{"formula": "α-cristobalite SiO2(101) with a single-silanol density of 4.9 nm⁻²", "case": "reaction O-In(acac)2* + H2O → O-In(OH)(acac)* + Hacac (co-reactant's ligand exchange; following O-H* + In(acac)3 → O-In(acac)2* + Hacac; the grafted In is bonded to one O and one OH of the surface), 1.63 nm² cell", "xc": "rev-vdW-DF2//r2SCAN+rVV10", "remark": "not checked against measurements", "reactant E_ad (negative for exothermic adsorption) [eV]": -0.86, "E_rxn (non-interacting reactants to non-interacting products) [eV]": 1.25, "E(separated products) − E(separated reactants) at the best site found [eV]": 0.82, "reaction energy ΔE_r before product desorption, referenced to the separated reactants [eV]": 0.08, "gaseous product desorption energy [eV]": 1.17}